We ran rev-vdW-DF2 on an ordered monolayer of the thiol C12H23F3S (R-SH → RS* + H*, R = 12,12,12-trifluorododecyl, H* on a surface anion) on bare α-Al2O3(0001) slab (packing density 2.56 molecules/nm², 1 per supercell) (remark: not checked against measurements) and found that its monolayer formation energy per molecule from the uncoated substrate and the vapor (negative values favorable) is -2.33 eV and its area-normalised energy of reaction between the uncoated substrate and the vapour (negative when exothermic) is -6.0 eV/nm².

We ran BEEF-vdW on rev-vdW-DF2 geometries on an ordered monolayer of the sulfonic acid C12H26O3S (R-SO3H → RSO3* + ½ H2, R = dodecyl) on bare Cu(111) (3.64 molecules per nm², 1 per cell) (remark: not checked against measurements) and found that its monolayer formation energy per molecule from the uncoated substrate and the vapor (negative values favorable) is -1.22 eV and its bare-surface work function Φ_0 is 4.99 eV.